Simulation summary

We ran DFT (r2SCAN) on YC2 in C2/m and found that its √⟨u²⟩ per Cartesian component for Y at 0 K is 0.036 Å and its √⟨u²⟩ per Cartesian component for C at 0 K is 0.058 Å.

We ran r2SCAN+rVV10 on Ca2 Se3 Sr1 in P-3m1, #164 and found that its c_v at 298 K is 0.354 J/g·K.

We ran r2SCAN+U and HSE06 on F5 O7 V6 in P1, #1 and found that its ε_∞ is 4.91, its ionic permittivity is 11.2, its real part of the refractive index is 2.22, its birefringence is 0.340, its reflectivity below the band gap is 0.143 and its high-frequency polarizability α_∞ is 26.1 Å³ per formula unit.

When Ag6 Ge1 O8 S1 in I41/amd, #141 is calculated with DFT (r2SCAN), the axial strain ε_a (%) at a volume strain of 1% is 0.38 and the percent c-axis strain at 1% volumetric strain is 0.25.

When As2 O1 S2 in P1, #1 (at 300 K) is calculated with r2SCAN+rVV10, the median mean free path of heat-carrying phonons is 12 nm, the median group speed of heat-conducting phonon modes is 1.9 km/s and the median τ of heat-carrying phonons is 6.4 ps.

When B20 MnSi in P213 is calculated with DFT (r2SCAN), the √⟨u²⟩ per Cartesian component for Mn at 0 K is 0.038 Å and the √⟨u²⟩ per Cartesian component for Si at 0 K is 0.048 Å.

When Mg1 O4 V2 in Cm, #8 is calculated with r2SCAN+U and HSE06, the band center of the strongest IR absorption is 435 cm^-1, the integrated molar absorption coefficient of the strongest IR band is 773 km/mol, the combined IR intensity of all vibrational modes is 5807 km/mol and the frequency of the highest polar LO mode is 760 cm^-1.

When C2H14CuF8N2O4V2 in P-1, #2 is calculated with r2SCAN+U+rVV10, the net magnetic moment μ is 0.0 μ_B/atom.

When Cd4 S1 Se2 Te1 in I-42m, #121 is calculated with r2SCAN+rVV10, the axial strain ε_a (%) at a volume strain of 1% is 0.33 and the percent c-axis strain at 1% volumetric strain is 0.33.

We ran r2SCAN with spin–orbit coupling on holes in the valence band of Al1 B6 Bi1 O18 Sr6 in R-3, #148 and found that its thermopower S with 1e+18 carriers/cm³ at 900 K is 739 μV/K, its thermopower S with 1e+19 carriers/cm³ at 900 K is 541 μV/K, its thermopower S with 1e+20 carriers/cm³ at 900 K is 341 μV/K and its thermopower S with 1e+21 carriers/cm³ at 900 K is 129 μV/K.

We ran PBEsol with spin–orbit coupling on In2 Ir1 in Fddd, #70 and found that its energy of the highest-frequency phonon mode is 27 meV.

When Cd2Si2As3P in C2 is calculated with DFT (r2SCAN) (remark: signs depend on the cell's orientation), the piezoelectric polarisation per unit strain, e34 is -0.05 C m⁻² and the piezoelectric polarisation per unit strain, e36 is -0.12 C m⁻².

We ran DFT (r2SCAN) on Sn6SiO8 in P63mc (remark: has imaginary modes) and found that its wavenumber of the most imaginary phonon mode is -90 cm^-1, its phonon cutoff frequency is 874 cm^-1 and its maximum longitudinal phonon frequency at the Gamma point is 874 cm^-1.

When Ag1 Cu1 F6 Sc1 in C2/c, #15 is calculated with hybrid DFT (HSE06), the ε_∞ is 2.31, the real part of the refractive index is 1.52, the birefringence is 0.067, the reflectivity below the band gap is 0.043 and the high-frequency polarizability α_∞ is 9.39 Å³ per formula unit.

When electron transport in C7H7MgNO6 in C2/c, #15 is calculated with r2SCAN with spin–orbit coupling, the thermopower S with 1e+18 carriers/cm³ at 300 K is -681 μV/K, the thermopower S with 1e+19 carriers/cm³ at 300 K is -483 μV/K, the thermopower S with 1e+20 carriers/cm³ at 300 K is -288 μV/K and the thermopower S with 1e+21 carriers/cm³ at 300 K is -121 μV/K.

We ran r2SCAN with spin–orbit coupling on electrons in Ru2SbAs3 in Pm (remark: The undoped crystal's own electrons and holes change the coefficient by 10 μV/K or more up to 10¹⁸ per cm³ at 300 K, up to 10¹⁹ at 600 K and up to 10²⁰ at 900 K, and the second set's often at heavier doping and lower temperature too. Those values, of which some even have their sign reversed, hang on the gap, and on giving electrons and holes the same relaxation time. r2SCAN usually makes a gap too narrow. HSE06 gives these bands a gap of 0.64 eV) and found that its thermopower S with 1e+18 carriers/cm³ at 600 K is 41 μV/K, its thermopower S with 1e+19 carriers/cm³ at 600 K is -204 μV/K, its thermopower S with 1e+20 carriers/cm³ at 600 K is -251 μV/K and its thermopower S with 1e+21 carriers/cm³ at 600 K is -107 μV/K.